Crystal & Space group & Functional & Result \\
\hline
CuNiV$_4$O$_{12}$ & C2 & r2SCAN+U & Curie transition temperature 4.7 K; mean-field estimate of the ordering temperature 7.1 K; Weiss temperature 7.1 K; magnon bandwidth 4.5 meV; spin-wave stiffness constant D 8.2 meV Å²; exchange stiffness constant 0.04 pJ/m \\
C$_4$H$_4$CoN$_2$O$_{10}$V$_4$ & P2$_1$/m & r2SCAN+rVV10 & atomic volume 11.1 Å3/atom \\
Hf$_3$FeRu$_2$ & P4/mmm & r2SCAN & abs(m$_{spin}$) on Fe (SOC) 1.19 μB \\
La$_2$Zn$_2$Sn & P4/mbm & r2SCAN & maximum ρλ over the transport axes 24.2 ×10⁻¹⁶ Ω m² \\